Relaxed structures from a DFT study of C on Zn's site in MgZn3Se4 (P-43m)

They can include metastable forms and reference structures, such as a clean host or a free molecule. Learned potentials proposed many of the starting structures, and made any amorphous part.

A periodic cell (CMg12Se48Zn35), relaxed in r2SCAN:
96
Lattice="5.7376 11.4751 5.7376 5.7376 5.7376 -11.4751 -5.7376 11.4751 -5.7376" pbc="T T T"
Se 1.454 18.712 -15.724
Zn 0.012 14.353 -14.35
Se 1.488 15.766 -12.976
Se 4.228 24.368 -12.967
Se 4.319 12.902 -12.889
Mg 0.056 17.322 -11.559
Zn -2.843 14.364 -11.512
Zn 2.88 14.358 -11.505
Zn 2.838 19.997 -11.506
Zn 2.936 8.556 -11.407
Mg 5.792 11.414 -11.388
Se -1.438 15.819 -10.094
Se 1.478 12.954 -10.041
Se 4.276 15.763 -10.023
Se 1.462 18.694 -9.97
Se 4.24 21.462 -10.05
Se 4.403 9.927 -9.708
Zn 2.948 5.81 -8.692
Zn -0.001 14.377 -8.67
Zn 2.843 22.962 -8.657
Zn -0.009 8.652 -8.573
Zn 2.862 11.534 -8.576
Zn 5.747 14.397 -8.593
Zn 2.892 17.216 -8.599
Zn 5.767 20.11 -8.609
C 4.991 9.482 -7.742
Se 7.084 9.805 -7.425
Se 4.399 7.528 -7.303
Se -1.445 12.957 -7.264
Se 1.458 10.05 -7.192
Se 4.265 13.014 -7.212
Se 1.464 15.755 -7.232
Se 7.239 15.775 -7.202
Se 4.293 18.704 -7.216
Se 1.485 21.5 -7.2
Se 7.281 21.471 -7.163
Se 4.269 24.405 -7.241
Mg 5.63 11.299 -5.933
Mg 0.002 17.214 -5.756
Mg 5.748 22.95 -5.762
Zn 2.858 8.667 -5.704
Mg -5.633 11.491 -5.721
Mg -0.024 11.501 -5.732
Zn -2.886 14.24 -5.726
Zn 8.588 14.311 -5.735
Zn 2.856 14.377 -5.734
Mg 5.747 17.226 -5.744
Zn 2.88 20.082 -5.74
Se 7.139 12.854 -4.378
Se 1.483 7.2 -4.29
Se -1.443 9.967 -4.276
Se 1.467 12.966 -4.27
Se -1.464 15.729 -4.309
Se 10.033 15.744 -4.308
Se 4.282 15.76 -4.275
Se 1.47 18.677 -4.284
Se 7.197 18.716 -4.254
Se 4.278 21.489 -4.285
Se 4.265 10.018 -4.218
Zn -2.882 11.502 -2.983
Zn 0.029 2.898 -2.859
Zn -2.827 5.745 -2.857
Zn 2.878 5.737 -2.886
Zn 0.017 8.579 -2.864
Zn 2.879 11.52 -2.855
Zn 5.788 14.329 -2.936
Zn -0.008 14.361 -2.87
Zn 2.869 17.216 -2.88
Zn -0.015 20.055 -2.877
Zn 2.869 22.956 -2.889
Zn 5.735 8.633 -2.827
Se 1.503 4.268 -1.458
Se 4.261 7.212 -1.469
Se 1.475 10.021 -1.479
Se -1.461 12.925 -1.494
Se 4.304 12.982 -1.476
Se 1.48 15.747 -1.473
Se 7.283 15.789 -1.541
Se 4.282 18.674 -1.481
Se 1.48 21.453 -1.501
Zn 2.883 8.642 -0.012
Mg 0.016 11.493 -0.005
Mg 5.755 11.498 -0.002
Zn 2.892 14.362 0
Mg -0.002 17.206 -0.007
Mg 5.772 17.199 -0.039
Zn 2.877 20.069 -0.011
Se 7.227 12.982 1.45
Se 1.467 7.255 1.464
Se 4.287 10.026 1.468
Se 1.492 12.962 1.47
Se 4.3 15.759 1.461
Se 1.48 18.666 1.474
Zn 2.843 5.714 2.767
Zn 2.908 11.507 2.88
Se 4.322 12.956 4.294

A periodic cell (CMg6Se24Zn17, charge -3, atomic moments summing to 0.5 μB), relaxed in r2SCAN with forces of up to 0.11 eV/Å left:
48
Lattice="-5.7376 -5.7376 5.7376 -5.7376 5.7376 5.7376 -5.7376 0 -11.4751" pbc="T T T"
Se -7.198 -1.424 -9.909
Zn -8.595 0.048 -8.431
Se -7.2 1.542 -7.141
Se -10.041 -1.365 -6.991
Mg -5.714 0.038 -5.805
Zn -8.672 2.765 -5.664
Zn -8.641 -2.871 -5.539
Mg -11.715 -0.123 -5.252
Se -12.67 -2.377 -4.463
Se -7.09 -1.416 -4.229
Se -9.925 -4.319 -4.122
Se -10.039 1.455 -4.13
C -12.765 -0.861 -3.348
Zn -2.832 -0.071 -2.902
Zn -8.512 0.012 -2.785
Zn -11.47 2.893 -2.722
Se -4.249 -1.468 -1.451
Se -7.1 1.547 -1.466
Se -9.878 4.309 -1.464
Se -9.699 -1.498 -1.411
Se -15.719 -1.443 -1.439
Mg -12.088 -0.9 -1.305
Se -12.936 1.622 -1.288
Zn -8.466 -2.88 0.031
Mg -5.771 -0.032 0.021
Zn -8.637 2.808 0.049
Mg -17.106 0.029 0.117
Se -12.826 -1.487 1.276
Se -10.043 1.373 1.385
Se -9.922 -4.299 1.454
Se -4.337 1.402 1.525
Se -7.154 4.175 1.516
Se -7.168 -1.455 1.593
Zn -11.44 -2.841 2.743
Zn -14.171 -0.035 2.728
Zn -11.37 2.799 2.812
Zn -8.613 0.126 2.864
Zn -5.7 2.819 3.024
Zn -5.725 -2.768 3.083
Se -7.188 -4.393 4.247
Se -10.015 -1.445 4.228
Se -12.813 1.414 4.288
Se -7.192 1.416 4.455
Zn -8.742 -2.968 5.614
Mg -11.436 -0.04 5.81
Zn -8.577 2.939 5.806
Se -10.114 1.622 7.236
Zn -8.524 0.31 8.473

A periodic cell (CMg6Se24Zn17, charge -1, atomic moments summing to 0.5 μB), relaxed in r2SCAN with forces of up to 0.10 eV/Å left:
48
Lattice="-5.7376 -5.7376 5.7376 -5.7376 5.7376 5.7376 -5.7376 0 -11.4751" pbc="T T T"
Zn -8.582 -0.1 -8.504
Se -7.184 1.4 -7.29
Se -9.976 4.236 -7.218
Mg -5.78 -0.033 -5.831
Zn -8.484 2.781 -5.827
Zn -8.701 -2.947 -5.656
Mg -11.441 -0.02 -5.682
Se -7.177 -1.509 -4.311
Se -4.285 1.389 -4.279
Se -9.988 1.509 -4.302
Se -10.053 -4.282 -4.207
Se -12.72 -1.447 -3.951
Zn -8.556 0.031 -2.991
Zn -2.858 -0.068 -2.876
Zn -11.468 2.876 -2.879
Zn -14.343 0.057 -2.831
Zn -5.681 2.831 -2.835
C -11.938 -1.509 -2.083
Se -9.969 -1.592 -1.782
Se -4.278 -1.556 -1.516
Se -7.18 1.415 -1.472
Se -12.994 1.589 -1.471
Se -9.963 4.23 -1.48
Mg -11.647 -0.215 -0.301
Zn -8.663 -3.021 -0.075
Mg -5.723 -0.075 -0.019
Mg -17.125 -0.027 0.042
Zn -8.65 2.765 -0.004
Se -7.273 -1.548 1.385
Se -10.092 1.297 1.35
Se -12.888 -1.554 1.482
Se -4.267 1.381 1.503
Se -7.213 4.178 1.464
Zn -14.363 -0.039 2.746
Zn -5.783 -2.905 2.839
Zn -8.65 -0.061 2.818
Zn -11.475 2.766 2.781
Zn -5.711 2.822 2.895
Se -12.924 1.382 4.227
Se -7.187 -4.333 4.281
Se -4.347 -1.538 4.281
Se -7.215 1.377 4.256
Se -9.903 -1.551 4.358
Mg -11.478 -0.08 5.727
Zn -8.589 2.818 5.714
Zn -8.505 -3.003 5.877
Se -10.034 1.439 7.175
Se -7.216 4.232 7.17

A periodic cell (CMg6Se24Zn17, charge -1, atomic moments summing to 0.6 μB), relaxed in r2SCAN with forces of up to 0.17 eV/Å left:
48
Lattice="-5.7376 -5.7376 5.7376 -5.7376 5.7376 5.7376 -5.7376 0 -11.4751" pbc="T T T"
Se -7.249 -1.416 -9.951
Se -7.355 1.902 -7.365
Se -9.933 -1.416 -7.152
Mg -5.647 0.251 -5.948
Mg -11.477 -5.602 -5.595
Zn -8.556 -2.88 -5.63
Mg -11.477 -0.042 -5.635
Zn -8.796 2.869 -5.577
Se -7.026 -1.338 -4.428
Se -12.638 -1.961 -4.305
Se -9.925 -4.243 -4.211
Se -10.045 1.398 -4.14
Zn -2.839 -0.044 -2.9
Zn -8.434 -0.049 -2.844
Zn -11.482 2.921 -2.827
Zn -14.239 -0.285 -2.49
C -12.864 -1.957 -2.376
Se -9.683 -1.629 -1.596
Se -4.223 -1.533 -1.5
Se -7.127 1.522 -1.495
Se -9.953 4.339 -1.527
Se -12.912 1.507 -1.438
Mg -11.722 -0.608 -0.685
Mg -5.733 -0.048 -0.078
Zn -8.405 -2.857 -0.019
Zn -8.671 2.818 -0.021
Se -10.056 1.3 1.272
Se -9.902 -4.24 1.425
Se -12.9 -1.526 1.401
Se -4.364 1.494 1.434
Se -7.215 4.233 1.42
Se -7.06 -1.497 1.52
Zn -11.358 2.807 2.694
Zn -11.402 -2.865 2.813
Zn -14.225 0.038 2.762
Zn -8.608 0.018 2.761
Zn -2.941 0.103 2.835
Zn -5.574 -2.916 2.895
Zn -5.843 2.844 2.895
Se -7.174 -4.296 4.222
Se -9.941 -1.469 4.238
Se -12.77 1.436 4.224
Se -7.226 1.394 4.322
Se -4.503 4.218 4.418
Zn -8.643 -2.962 5.681
Mg -11.385 -0.021 5.761
Zn -8.61 2.821 5.81
Se -9.854 1.302 7.324

A periodic cell (CMg6Se24Zn17, charge +1, atomic moments summing to 0.6 μB), relaxed in r2SCAN with forces of up to 0.14 eV/Å left:
48
Lattice="-5.7376 -5.7376 5.7376 -5.7376 5.7376 5.7376 -5.7376 0 -11.4751" pbc="T T T"
Se -7.085 1.613 -7.532
Mg -5.688 0.066 -5.827
Zn -8.614 -2.759 -5.732
Mg -11.389 -0.087 -5.681
Zn -8.611 3.001 -5.72
Se -7.185 -1.391 -4.316
Se -9.928 1.458 -4.301
Se -10.336 -4.098 -4.122
Se -12.813 -1.773 -4.148
C -11.797 -3.145 -3.161
Zn -2.905 -0.01 -2.915
Zn -11.455 2.813 -2.887
Zn -14.322 -0.025 -2.755
Zn -8.587 -0.004 -2.788
Se -7.209 -4.228 -1.483
Se -10.008 -1.459 -1.512
Se -4.261 -1.487 -1.481
Se -7.17 1.51 -1.471
Se -10.021 4.221 -1.463
Se -12.953 1.465 -1.402
Zn -8.63 -2.78 -0.041
Mg -11.378 -0.007 -0.012
Mg -5.752 -0.024 -0.032
Mg -0.08 -0.009 -0.007
Zn -8.578 2.849 0.025
Se -10.013 -4.23 1.431
Se -4.294 1.456 1.448
Se -7.162 -1.499 1.473
Se -12.959 -1.379 1.478
Se -9.965 1.469 1.499
Se -7.195 4.26 1.482
Zn -2.873 -0.048 2.732
Zn -5.696 -2.926 2.821
Zn -11.468 2.888 2.823
Zn -11.457 -2.845 2.86
Zn -8.557 -0.023 2.868
Zn -5.775 2.817 2.885
Zn -14.37 0.008 2.987
Se -7.205 -4.293 4.211
Se -4.245 -1.459 4.213
Se -9.97 -1.464 4.278
Se -7.16 1.384 4.337
Se -4.308 4.272 4.278
Zn -8.635 -2.962 5.671
Mg -11.488 -0.01 5.718
Zn -8.608 2.826 5.699
Se -9.931 1.375 7.201
Se -7.19 4.191 7.185

A periodic cell (CMg6Se24Zn17, charge +2), relaxed in HSE06 with forces of up to 0.15 eV/Å left:
48
Lattice="-5.7376 -5.7376 5.7376 -5.7376 5.7376 5.7376 -5.7376 0 -11.4751" pbc="T T T"
Se -6.956 1.738 -7.45
Mg -5.685 0.071 -5.78
Zn -8.632 -2.728 -5.749
Mg -11.406 -0.04 -5.721
Zn -8.585 3.012 -5.726
Se -7.176 -1.423 -4.316
Se -9.972 1.502 -4.328
Se -10.259 -3.993 -4.021
Se -12.689 -1.683 -4.035
Zn -8.625 -0.007 -2.974
C -11.483 -2.835 -2.864
Zn -2.869 -0.021 -2.869
Zn -11.475 2.863 -2.868
Zn -14.327 -0.007 -2.76
Zn -5.779 2.862 -2.787
Se -10.265 -1.684 -1.702
Se -7.185 -4.249 -1.474
Se -4.262 -1.492 -1.478
Se -7.28 1.401 -1.467
Se -15.781 -1.422 -1.418
Se -12.979 1.502 -1.408
Se -10.031 4.243 -1.44
Zn -8.628 -2.975 0.01
Mg -11.549 -0.04 -0.012
Mg -5.742 -0.023 -0.022
Zn -8.613 2.829 0.033
Se -7.241 -1.497 1.406
Se -10.019 1.382 1.436
Se -10.047 -4.252 1.514
Se -12.988 -1.406 1.548
Se -4.293 1.489 1.471
Se -7.215 4.244 1.478
Zn -2.829 0.023 2.722
Zn -5.697 -2.874 2.783
Zn -11.434 2.856 2.82
Zn -8.607 -0.054 2.867
Zn -5.779 2.856 2.917
Zn -14.39 0.028 3.01
Se -7.165 -4.251 4.224
Se -4.228 -1.404 4.192
Se -9.976 -1.494 4.329
Se -7.195 1.382 4.302
Zn -8.592 -2.977 5.719
Zn -8.6 2.827 5.702
Mg -5.792 -5.663 5.786
Mg -11.475 -0.023 5.76
Se -9.933 1.399 7.205
Se -7.182 4.241 7.178

A periodic cell (CMg6Se24Zn17, charge +1, net moment 1 μB), relaxed in HSE06 with forces of up to 0.17 eV/Å left:
48
Lattice="-5.7376 -5.7376 5.7376 -5.7376 5.7376 5.7376 -5.7376 0 -11.4751" pbc="T T T"
Se -7.044 1.808 -7.363
Se -9.931 -1.422 -7.232
Mg -5.669 0.097 -5.804
Mg -11.385 -5.654 -5.693
Zn -8.606 -2.914 -5.729
Mg -11.397 -0.071 -5.676
Zn -8.59 2.996 -5.707
Se -7.172 -1.41 -4.361
Se -9.989 1.515 -4.317
Se -12.892 4.295 -4.308
Se -10.001 -4.183 -4.237
Se -12.785 -1.597 -3.947
Zn -8.646 -0.028 -3.002
Zn -5.735 -2.829 -2.898
Zn -11.444 2.917 -2.87
Zn -2.833 -0.012 -2.838
Zn -14.366 0.051 -2.765
Zn -5.755 2.831 -2.771
C -11.789 -2.562 -2.582
Se -10.348 -1.629 -1.645
Se -7.197 -4.25 -1.493
Se -4.256 -1.474 -1.458
Se -7.305 1.385 -1.464
Se -12.9 1.506 -1.482
Se -9.978 4.309 -1.477
Zn -8.647 -2.991 -0.004
Mg -11.534 0.014 0.022
Mg -5.767 -0.03 -0.017
Zn -8.636 2.864 0.014
Se -7.278 -1.482 1.414
Se -10.021 -4.278 1.535
Se -12.898 -1.472 1.535
Se -10.017 1.439 1.477
Se -4.315 1.466 1.477
Se -7.206 4.245 1.482
Zn -2.845 0.016 2.747
Zn -5.72 -2.82 2.837
Zn -14.365 0.065 2.799
Zn -8.628 -0.03 2.892
Zn -5.784 2.84 2.926
Se -7.15 -4.247 4.271
Se -7.196 1.373 4.341
Se -4.298 4.278 4.28
Se -9.979 -1.495 4.366
Zn -8.587 2.857 5.742
Zn -8.584 -2.979 5.772
Mg -11.492 0.011 5.761
Se -9.981 1.46 7.218

A periodic cell (CMg6Se24Zn17), relaxed in HSE06:
48
Lattice="-5.7376 -5.7376 5.7376 -5.7376 5.7376 5.7376 -5.7376 0 -11.4751" pbc="T T T"
Zn -8.584 0.018 -8.61
Se -7.12 1.558 -7.307
Se -9.997 -1.459 -7.211
Se -10.022 4.287 -7.181
Mg -5.744 0.042 -5.772
Zn -8.577 2.873 -5.773
Mg -11.475 -5.698 -5.701
Zn -8.643 -2.87 -5.703
Mg -11.471 -0.044 -5.696
Se -7.195 -1.451 -4.296
Se -9.998 1.472 -4.287
Se -12.939 4.27 -4.272
Se -10.112 -4.176 -4.166
Se -12.857 -1.567 -4.172
C -11.485 -2.864 -2.865
Zn -14.315 -0.039 -2.859
Zn -8.636 -0.032 -2.878
Zn -2.87 0.005 -2.872
Zn -11.479 2.859 -2.867
Zn -5.745 2.877 -2.858
Se -10.093 -1.547 -1.556
Se -7.202 -4.266 -1.475
Se -4.269 -1.468 -1.469
Se -7.224 1.449 -1.474
Se -10.02 4.271 -1.462
Se -12.956 1.468 -1.447
Zn -8.637 -2.864 -0.038
Mg -11.479 -0.035 -0.03
Mg -5.74 0.004 -0.002
Zn -8.608 2.863 -0.001
Se -7.214 -1.471 1.448
Se -10.016 1.443 1.445
Se -10.019 -4.257 1.464
Se -12.959 -1.452 1.473
Se -4.276 1.472 1.475
Se -7.205 4.269 1.47
Zn -11.471 2.868 2.85
Zn -5.728 -2.866 2.853
Zn -14.38 0.021 2.874
Zn -8.602 -0.006 2.868
Zn -5.744 2.866 2.887
Se -7.194 -4.262 4.267
Se -9.996 -1.468 4.288
Se -7.191 1.438 4.296
Mg -11.473 0.004 5.739
Zn -8.602 2.861 5.734
Zn -8.58 -2.873 5.765
Se -9.983 1.445 7.209

A periodic cell (CMg6Se24Zn17, charge -1, net moment 1 μB), relaxed in HSE06 with forces of up to 0.20 eV/Å left:
48
Lattice="-5.7376 -5.7376 5.7376 -5.7376 5.7376 5.7376 -5.7376 0 -11.4751" pbc="T T T"
Se -7.243 -1.463 -9.942
Se -7.349 1.605 -7.438
Se -10.04 -1.593 -7.092
Mg -5.647 0.13 -5.974
Zn -8.742 3.006 -5.814
Zn -8.413 -2.963 -5.742
Mg -11.479 -0.213 -5.538
Mg -11.845 -5.035 -5.008
Se -7.06 -1.35 -4.41
Se -9.945 1.416 -4.323
Se -9.679 -4.181 -4.162
Se -13.123 -1.726 -4.072
C -12.706 -3.569 -3.545
Zn -5.695 2.795 -2.95
Zn -8.571 -0.086 -2.861
Zn -2.871 -0.035 -2.87
Zn -11.411 2.841 -2.934
Zn -14.483 -0.098 -2.622
Se -9.991 -1.559 -1.601
Se -9.918 4.266 -1.554
Se -12.824 1.385 -1.534
Se -7.17 1.461 -1.51
Se -4.253 -1.491 -1.437
Zn -8.583 -2.808 -0.112
Mg -11.302 -0.081 -0.083
Mg -5.79 -0.04 -0.007
Zn -8.569 2.863 -0.024
Se -9.932 -4.293 1.387
Se -12.838 -1.556 1.352
Se -7.188 -1.513 1.5
Se -4.416 1.43 1.519
Se -9.956 1.46 1.46
Se -7.182 4.229 1.508
Zn -14.158 -0.045 2.767
Zn -11.448 2.905 2.803
Zn -5.756 -2.937 2.916
Zn -3.051 -0.109 2.907
Zn -8.572 -0.012 2.889
Zn -5.739 2.88 3.04
Se -10.071 -1.458 4.232
Se -7.279 -4.275 4.308
Se -12.841 1.474 4.259
Se -7.175 1.343 4.418
Se -4.575 4.442 4.521
Zn -8.793 -2.924 5.705
Mg -11.468 -0.002 5.785
Zn -8.59 2.837 5.785
Se -9.967 1.402 7.283

A periodic cell (CMg6Se24Zn17, charge -2, net moment 2 μB), relaxed in HSE06 with forces of up to 0.12 eV/Å left:
48
Lattice="-5.7376 -5.7376 5.7376 -5.7376 5.7376 5.7376 -5.7376 0 -11.4751" pbc="T T T"
Se -7.201 1.599 -7.353
Se -10.082 -1.283 -7.083
Zn -8.601 -2.812 -5.967
Mg -5.808 0.089 -5.873
Zn -8.7 2.918 -5.874
Se -10.221 1.534 -4.658
Se -9.959 -4.26 -4.44
Se -7.221 -1.419 -4.401
Se -4.34 1.414 -4.247
Zn -8.919 0.046 -3.337
Mg -11.552 -2.616 -3.243
Zn -11.436 2.877 -3.082
Zn -5.781 -2.708 -2.88
Zn -2.887 -0.018 -2.86
Zn -5.856 2.889 -2.905
C -10.209 -1.205 -2.382
Se -12.934 1.482 -1.653
Se -7.376 1.441 -1.623
Se -10.074 4.315 -1.551
Se -7.226 -4.237 -1.526
Se -4.327 -1.392 -1.43
Se -9.705 -1.24 -0.642
Zn -8.65 2.902 -0.101
Mg -5.878 0.085 -0.049
Mg -11.644 0.223 0.089
Zn -8.37 -3.086 0.284
Se -13.024 -1.433 1.398
Se -1.52 -1.385 1.406
Se -4.352 1.5 1.405
Se -7.253 4.314 1.38
Se -10.056 1.616 1.492
Se -7.139 -1.422 1.584
Zn -14.417 0.033 2.796
Zn -2.966 0.01 2.876
Zn -8.607 0.128 2.916
Zn -5.851 2.855 2.853
Zn -5.61 -2.76 2.993
Se -7.244 -4.227 4.221
Se -10.1 -1.44 4.162
Se -7.155 1.445 4.304
Mg -5.763 -5.721 5.646
Zn -8.568 2.855 5.65
Zn -8.677 -2.805 5.711
Mg -11.47 0.038 5.69
Se -7.268 -1.215 6.779
Se -10.065 1.56 7.151
Zn -8.6 -0.031 8.372
Se -10.052 -1.383 9.847

A periodic cell (CMg6Se24Zn17, charge -3, net moment 1 μB), relaxed in HSE06:
48
Lattice="-5.7376 -5.7376 5.7376 -5.7376 5.7376 5.7376 -5.7376 0 -11.4751" pbc="T T T"
Se -7.232 1.573 -7.353
Se -10.064 -1.296 -7.049
Zn -8.575 -2.794 -5.888
Mg -5.877 0.025 -5.864
Zn -8.651 2.986 -5.892
Se -10.263 1.669 -4.741
Se -9.983 -4.202 -4.363
Se -7.308 -1.368 -4.313
Se -4.405 1.334 -4.212
Zn -9.155 0.223 -3.236
Zn -11.495 2.921 -3.102
Zn -5.822 -2.791 -2.964
Mg -11.464 -2.486 -2.983
Zn -2.93 -0.055 -2.805
C -10.236 -0.99 -2.094
Se -7.374 1.609 -1.706
Se -12.939 1.523 -1.638
Se -10.076 4.353 -1.602
Se -4.423 -1.44 -1.446
Se -8.987 -1.196 -0.7
Mg -11.343 -0.031 -0.396
Mg -6.15 -0.02 -0.144
Zn -8.692 2.924 -0.106
Zn -8.422 -3.214 0.375
Se -12.889 -1.338 1.236
Se -4.477 1.431 1.337
Se -1.584 -1.355 1.384
Se -10.108 1.519 1.362
Se -7.289 4.311 1.408
Se -7.096 -1.53 1.704
Zn -14.338 0.032 2.73
Zn -11.566 -2.75 2.765
Zn -3.045 0.03 2.85
Zn -5.854 2.842 2.85
Zn -8.616 0.116 2.853
Zn -5.568 -2.824 3.076
Se -10.05 -1.449 4.174
Se -12.93 1.418 4.231
Se -7.258 -4.273 4.264
Se -7.21 1.455 4.285
Zn -8.624 2.868 5.632
Mg -5.737 -5.708 5.7
Mg -11.458 -0.019 5.707
Zn -8.688 -2.856 5.767
Se -7.246 -1.301 6.865
Se -10.069 1.537 7.156
Zn -8.563 0.004 8.378
Se -10.06 -1.348 9.827

A periodic cell (CMg6Se24Zn17, charge -4), relaxed in HSE06:
48
Lattice="-5.7376 -5.7376 5.7376 -5.7376 5.7376 5.7376 -5.7376 0 -11.4751" pbc="T T T"
Se -7.221 1.561 -7.37
Se -10.083 -1.262 -7.018
Zn -8.589 -2.751 -5.853
Mg -5.875 0.03 -5.851
Zn -8.609 2.985 -5.897
Se -10.267 1.709 -4.755
Se -9.975 -4.236 -4.375
Se -7.292 -1.359 -4.296
Se -4.36 1.363 -4.252
Zn -9.328 0.154 -3.237
Zn -11.511 2.92 -3.089
Zn -5.799 -2.794 -2.988
Mg -11.35 -2.46 -2.942
Zn -2.948 -0.04 -2.809
C -10.306 -0.943 -1.997
Se -7.368 1.658 -1.749
Se -13.002 1.585 -1.63
Se -10.08 4.361 -1.602
Se -4.444 -1.421 -1.442
Se -8.929 -1.166 -0.63
Mg -11.323 0.033 -0.457
Mg -6.347 -0.114 -0.229
Zn -8.673 2.925 -0.124
Zn -8.347 -3.203 0.296
Se -12.856 -1.322 1.208
Se -4.532 1.388 1.304
Se -1.605 -1.348 1.391
Se -10.079 1.529 1.361
Se -7.288 4.319 1.418
Se -7.061 -1.561 1.767
Zn -11.534 -2.733 2.743
Zn -14.321 -0.007 2.702
Zn -8.601 0.095 2.834
Zn -5.848 2.821 2.836
Zn -3.073 0.049 2.853
Zn -5.541 -2.837 3.122
Se -10.023 -1.458 4.187
Se -12.882 1.363 4.186
Se -7.254 -4.29 4.288
Se -7.232 1.471 4.286
Zn -8.647 2.885 5.63
Mg -11.445 -0.037 5.71
Zn -8.7 -2.886 5.805
Se -7.245 -1.345 6.908
Se -10.068 1.53 7.164
Zn -8.543 0.007 8.393
Se -10.055 -1.365 9.82
Mg -11.471 -0.001 11.44

A periodic cell (CMg6Se24Zn17, charge -2), relaxed in HSE06:
48
Lattice="-5.7376 -5.7376 5.7376 -5.7376 5.7376 5.7376 -5.7376 0 -11.4751" pbc="T T T"
Se -7.205 1.577 -7.346
Se -10.077 -1.313 -7.112
Zn -8.591 -2.831 -5.984
Mg -5.856 0.042 -5.858
Zn -8.671 2.964 -5.909
Se -10.244 1.619 -4.737
Se -9.94 -4.285 -4.459
Se -7.289 -1.429 -4.375
Se -4.419 1.338 -4.186
Zn -9.026 0.139 -3.376
Mg -11.45 -2.657 -3.14
Zn -11.44 2.915 -3.111
Zn -5.845 -2.726 -2.861
Zn -5.843 2.919 -2.88
Zn -2.903 -0.053 -2.829
C -10.042 -1.225 -2.35
Se -12.9 1.475 -1.68
Se -7.381 1.496 -1.645
Se -10.081 4.322 -1.558
Se -7.297 -4.22 -1.473
Se -4.368 -1.416 -1.419
Se -9.417 -1.064 -0.649
Mg -5.937 0.085 -0.066
Zn -8.664 2.903 -0.097
Mg -11.608 0.215 0.056
Zn -8.542 -3.116 0.36
Se -12.981 -1.417 1.376
Se -1.542 -1.373 1.384
Se -4.369 1.494 1.382
Se -7.269 4.308 1.391
Se -10.077 1.608 1.502
Se -7.157 -1.46 1.578
Zn -14.398 0.03 2.794
Zn -5.843 2.851 2.846
Zn -2.987 0.013 2.854
Zn -8.597 0.117 2.912
Zn -5.611 -2.796 2.975
Se -7.254 -4.237 4.217
Se -10.08 -1.424 4.192
Se -7.155 1.443 4.297
Zn -8.579 2.849 5.634
Zn -8.642 -2.802 5.737
Mg -11.504 0.043 5.69
Se -7.188 -1.266 6.843
Se -10.057 1.538 7.135
Zn -8.578 -0.036 8.344
Se -10.044 -1.363 9.816
Mg -11.501 0.012 11.37

A periodic cell (CMg6Se24Zn17, charge +2), relaxed in DD-RSH-CAM with forces of up to 0.12 eV/Å left:
48
Lattice="-5.7376 -5.7376 5.7376 -5.7376 5.7376 5.7376 -5.7376 0 -11.4751" pbc="T T T"
Se -6.929 1.755 -7.455
Se -10.057 4.324 -7.144
Mg -5.678 0.077 -5.788
Zn -8.631 -2.731 -5.746
Mg -11.405 -0.05 -5.718
Zn -8.585 3.006 -5.729
Se -7.156 -1.412 -4.333
Se -9.983 1.49 -4.337
Se -10.286 -3.992 -4.026
Se -12.658 -1.693 -4.019
Zn -8.628 -0.018 -2.975
C -11.473 -2.842 -2.868
Zn -2.87 -0.014 -2.869
Zn -11.476 2.86 -2.868
Zn -14.327 -0.015 -2.765
Zn -5.781 2.866 -2.782
Se -10.3 -1.688 -1.71
Se -7.167 -4.256 -1.47
Se -4.266 -1.484 -1.473
Se -7.279 1.386 -1.461
Se -12.972 1.491 -1.399
Se -10.038 4.249 -1.435
Zn -8.631 -2.975 0
Mg -11.549 -0.045 -0.012
Mg -5.741 -0.023 -0.024
Zn -8.613 2.831 0.033
Se -7.236 -1.491 1.392
Se -10.022 1.371 1.425
Se -10.057 -4.252 1.505
Se -12.985 -1.395 1.544
Se -4.31 1.482 1.471
Se -7.211 4.253 1.473
Zn -2.822 0.036 2.729
Zn -5.697 -2.871 2.781
Zn -11.429 2.859 2.814
Zn -8.606 -0.055 2.868
Zn -5.786 2.858 2.924
Zn -14.395 0.037 3.008
Se -7.159 -4.252 4.233
Se -4.231 -1.394 4.194
Se -9.98 -1.489 4.344
Se -7.189 1.367 4.316
Zn -8.588 -2.974 5.734
Zn -8.6 2.83 5.702
Mg -5.802 -5.665 5.787
Mg -11.476 -0.023 5.762
Se -9.938 1.389 7.197
Se -7.179 4.247 7.175

A periodic cell (CMg6Se24Zn17, charge +1, net moment 1 μB), relaxed in DD-RSH-CAM with forces of up to 0.16 eV/Å left:
48
Lattice="-5.7376 -5.7376 5.7376 -5.7376 5.7376 5.7376 -5.7376 0 -11.4751" pbc="T T T"
Se -7.025 1.807 -7.367
Se -9.931 -1.41 -7.234
Mg -5.667 0.099 -5.807
Mg -11.391 -5.652 -5.692
Zn -8.611 -2.907 -5.728
Mg -11.393 -0.079 -5.675
Zn -8.589 2.996 -5.71
Se -7.167 -1.399 -4.373
Se -9.994 1.506 -4.325
Se -12.89 4.305 -4.312
Se -10.025 -4.175 -4.235
Se -12.767 -1.603 -3.947
Zn -8.654 -0.039 -2.993
Zn -5.732 -2.825 -2.906
Zn -11.446 2.918 -2.874
Zn -14.365 0.042 -2.767
Zn -2.833 -0.005 -2.838
Zn -5.757 2.831 -2.764
C -11.771 -2.577 -2.596
Se -10.359 -1.629 -1.648
Se -7.185 -4.252 -1.488
Se -4.259 -1.467 -1.455
Se -7.302 1.373 -1.455
Se -12.896 1.498 -1.474
Se -9.985 4.315 -1.475
Zn -8.658 -2.981 -0.019
Mg -11.536 0.009 0.022
Mg -5.766 -0.034 -0.018
Zn -8.635 2.867 0.013
Se -7.276 -1.48 1.402
Se -10.03 -4.278 1.525
Se -12.897 -1.463 1.533
Se -10.022 1.427 1.465
Se -4.328 1.458 1.469
Se -7.2 4.25 1.48
Zn -5.719 -2.817 2.835
Zn -2.833 0.035 2.754
Zn -14.369 0.074 2.802
Zn -8.629 -0.036 2.894
Zn -5.787 2.834 2.931
Se -7.141 -4.247 4.279
Se -4.31 4.284 4.289
Se -9.982 -1.494 4.381
Se -7.191 1.358 4.356
Zn -8.587 2.858 5.744
Zn -8.574 -2.973 5.789
Mg -11.492 0.01 5.762
Se -9.986 1.45 7.214
